Simulation summary

monoclinic TiW3Ge8 (#6)
functional: r2SCAN meta-GGA
density of states N(E) averaged over approximately E_F ± 0.4 eV: 0.310 states/eV per atom

tetragonal TiCoNiAl (#99)
functional: DFT (PBEsol)
volume per atom: 12 Å³/atom

WMoS2Se2 (Cm), sheet, 2 layers
functional: DFT-LDA
remark: doubtful
effective mass of electrons: 0.46 m_e

Co4Pd3, slab cut parallel to the (100) plane, around 10 Å thick, {211} surface in the parent cubic setting, substitutional Pt on the outermost Pd sites
functional: r2SCAN+rVV10
density of states N(E) averaged over approximately E_F ± 0.2 eV: 0.831 states/eV per atom
spin polarization around the Fermi energy: -67.04 %
largest local magnetic moment (spin contribution): 2.156 μ_B

Zn2SSe (P3m1), (11-20) surface, 5.9 Å film
functional: HSE06 hybrid DFT
calculated band gap: 3.5 eV

orthorhombic Zr3Ti4N7 (#71), tin dopant on a titanium site (SnTi) (site 2 of 2), 12.5% Sn substitution
functional: DFT-LDA
density of states N(E) averaged over approximately E_F ± 0.4 eV: 0.395 states/eV per atom

trigonal In4Te2SeS (#156)
functional: PBE+D3(BJ)
calculated occupied-unoccupied gap: 0.108 eV

tetragonal BaCaNb2O6 (#123)
functional: DFT (PBE)
calculated band gap: 0.0 eV

trigonal Au2CuSn3 (#162)
functional: PET-OMat-S (machine-learned potential)
bulk modulus: 73 GPa

monoclinic Al2InP2As (#8)
functional: GFN1-xTB (tight binding)
bulk modulus: 66 GPa

orthorhombic MnZnF2Cl2 (#65)
functional: DFT (PBEsol)
min. optical phonon freq. at Γ (imag. as negative): 63.68 cm-1

monoclinic Ge3SiO8 (#12), neutral antisite silicon on the germanium sublattice (SiGe) (site 2 of 2), 36-atom supercell, referenced to the pure elements
functional: DFT (PBE)
remark: doubtful: it includes the strain energy of another functional's geometry
E_form: -3.0 eV